First-principles data

Task: estimate the r2SCAN result for brittle cleavage along a (0001) sheet of Pb solutes occupying Ru lattice sites in Ru (space group P6_3/mmc, #194) (3.95 Pb atoms/nm² (1 per 4 primitive surface cells), charge-neutral supercell, cleaved between atomic layers 2.13 Å apart) (remark: r2SCAN probably overstates the clean faces' magnetism).
Answer: traction at a rigid opening displacement of 0.25 Å 25.1 GPa, traction at a rigid opening displacement of 0.45 Å 29.2 GPa, traction at a rigid opening displacement of 0.52 Å 29.4 GPa, traction at a rigid opening displacement of 0.65 Å 28.7 GPa, traction at a rigid opening displacement of 0.9 Å 24.9 GPa and traction at a rigid opening displacement of 1.4 Å 15.2 GPa

Task: estimate the r2SCAN result for decohesion between adjacent (210) planes in LiF (space group Fm-3m, #225) (cleaved between atomic layers 0.89 Å apart, each surface terminated by both Li and F).
Answer: traction at a rigid opening displacement of 1.05 Å 8.51 GPa, traction at a rigid opening displacement of 1.4 Å 5.65 GPa, traction at a rigid opening displacement of 1.9 Å 2.83 GPa, traction at a rigid opening displacement of 2.6 Å 1.34 GPa and traction at a rigid opening displacement of 3.6 Å 0.33 GPa

Task: estimate the r2SCAN result for decohesion between adjacent (100) planes in TiSi2 (space group Cmcm, #63) (C49, lattice axes ordered a < c < b, cleavage plane through a shared atomic layer, 1 Ti and 1 Si per cell exposed on one side versus 1 Ti and 3 Si on the other) (remark: r2SCAN probably overstates the clean faces' magnetism; this cut was chosen for its relaxed work, and a flat one may break fewer bonds).
Answer: traction at a rigid opening displacement of 1.4 Å 15.5 GPa, traction at a rigid opening displacement of 1.9 Å 8.04 GPa, traction at a rigid opening displacement of 2.6 Å 3.57 GPa and traction at a rigid opening displacement of 3.6 Å 1.52 GPa

Task: estimate the r2SCAN result for (111) cleavage through a layer of interstitial H in Ir (space group Fm-3m, #225) (5.21 H atoms/nm² (1 per 3 primitive surface cells), charge-neutral supercell, cleaved between atomic layers 2.22 Å apart).
Answer: traction at a rigid opening displacement of 0.25 Å 30.4 GPa, traction at a rigid opening displacement of 0.45 Å 34.3 GPa, traction at a rigid opening displacement of 0.65 Å 30.5 GPa, traction at a rigid opening displacement of 0.9 Å 22.8 GPa, traction at a rigid opening displacement of 1.4 Å 10.7 GPa and traction at a rigid opening displacement of 2.2 Å 3.05 GPa

Task: estimate the r2SCAN result for decohesion between adjacent (10-10) planes in AlTi2C (space group P6_3/mmc, #194) (MAX-phase structure, a corrugated cut whose sides interlock by 0.88 Å, with Al outermost on both sides) (remark: r2SCAN probably overstates the clean faces' magnetism; this cut was chosen for its relaxed work, and a flat one may break fewer bonds).
Answer: traction at a rigid opening displacement of 0.15 Å 16.8 GPa, traction at a rigid opening displacement of 0.3 Å 26.2 GPa, traction at a rigid opening displacement of 0.45 Å 30.3 GPa, traction at a rigid opening displacement of 0.56 Å 31.1 GPa, traction at a rigid opening displacement of 0.6 Å 30.9 GPa and traction at a rigid opening displacement of 0.8 Å 28.6 GPa

Task: estimate the r2SCAN result for brittle cleavage along a (111) sheet of Hf solutes occupying Rh lattice sites in Rh (space group Fm-3m, #225) (4.0 Hf atoms/nm² (1 per 4 primitive surface cells), charge-neutral supercell, cleaved between atomic layers 2.19 Å apart) (remark: r2SCAN probably overstates the clean faces' magnetism).
Answer: traction at a rigid opening displacement of 0.25 Å 28.0 GPa, traction at a rigid opening displacement of 0.45 Å 33.6 GPa, traction at a rigid opening displacement of 0.5 Å 33.8 GPa, traction at a rigid opening displacement of 0.65 Å 32.5 GPa, traction at a rigid opening displacement of 0.9 Å 27.3 GPa and traction at a rigid opening displacement of 1.4 Å 16.1 GPa